crystal & case & method & remark & isotropic ¹¹B hyperfine coupling a [MHz] & axial ¹¹B hyperfine coupling b (A∥ = a + 2b) [MHz] \\
\hline
h-boron nitride & B_N center, at the measured lattice, charge +1, spin 1/2, about C1 symmetry, nucleus: B with 2 N at 1.44 to 1.45 Å and 1 B at 1.69 Å, 1.69 Å from the atom with the most spin & DFT-HSE06 & the state is in doubt; in a test radical the isotropic part was over 25% off the all-electron value & -7.34 & 2.55 \\